r²SCAN run on Ba4CsHf2O16Ta3 [P4/mmm] finished: formation enthalpy = -3.33 eV atom⁻¹
r²SCAN run on Fe5Sn7(101) surface [I4mm] (remark: on the first side of (101), next to Fe) finished: r2SCAN activation energy for dissociation of adsorbed NH3 = 1.06 eV, TS energy for NH3 bond scission calculated with the r2SCAN meta-GGA = -0.04 eV
r²SCAN run on Sc17Mo3TcO35F [P1], (101) surface finished: γ_surf = 1.21 J/m²
HSE run on GaNiTa [Pnma] finished: theoretical VBM–CBM gap = 0.00 eV
r2SCAN+rVV10 run on marcasite-type RuSb2 finished: mass density = 8.97 g/cm³, E_compound − E_competing phases = -153 meV/atom, E_coh = 4.39 eV atom⁻¹; vs lab value: density = 9.063 g/cm³ (loellingite, 298 K)
r²SCAN run on B2KNaO10Te2 [Pna2_1] finished: volume per atom = 11.8 Å³/atom
r²SCAN run on Mo3O12Sb2(210) surface [Pbcn] finished: γ_surf = 0.29 J/m²
r²SCAN run on N20Nb12Ta7 [P6_3/mmc] finished: formation enthalpy = -1.30 eV atom⁻¹
r²SCAN run on KC3ON4H [C2/c] finished: average surface energy of the equilibrium crystal shape = 0.45 J/m², area fraction of the dominant facet family in the Wulff shape = 49 %, Wulff shape flatness = 1.38, elongation of the Wulff shape = 2.54, Wadell sphericity of the Wulff polyhedron = 0.74, formation energy E_f of 5 nm NPs = -0.415 eV atom⁻¹
r²SCAN run on Ge6PdY2(001) surface [C2/m] finished: γ_surf = 1.17 J/m²
r²SCAN run on N3NaZr2 [P-3m1] finished: mass density = 5.30 g/cm³, E_compound − E_competing phases = -115 meV/atom, E_coh = 6.07 eV atom⁻¹
r²SCAN run on BrK2 [P6_3/mmc] finished: volume per atom = 49.3 Å³/atom